{"compound": "BaPtZn2Si", "space_group": "I4mm", "method": "DFT-LDA", "formation enthalpy [eV atom⁻¹]": -0.50}
{"compound": "SrLaPd2", "space_group": "P4/mmm", "method": "WC", "formation enthalpy [eV atom⁻¹]": -0.70}
{"compound": "Ti5Ru", "space_group": "Cmmm", "method": "HSE06 hybrid DFT", "formation enthalpy [eV atom⁻¹]": -0.31}
{"compound": "Hf3TiCN3", "space_group": "#156", "method": "TPSS", "remark": "doubtful: it includes the strain energy of another functional's geometry", "formation enthalpy [eV atom⁻¹]": -1.53}
{"compound": "AgNi3AuSn", "space_group": "#160", "method": "r2SCAN meta-GGA", "formation enthalpy [eV atom⁻¹]": 0.14}
{"compound": "defect chalcopyrite cadmium gallium telluride", "method": "r2SCAN meta-GGA", "formation enthalpy [eV atom⁻¹]": -0.47}
{"compound": "TiIrSi", "space_group": "#189", "method": "r²SCAN+rVV10", "formation enthalpy [eV atom⁻¹]": -1.04}
{"compound": "Ni2InSn", "space_group": "P63/mmc", "method": "HSE06 hybrid DFT", "formation enthalpy [eV atom⁻¹]": -0.22}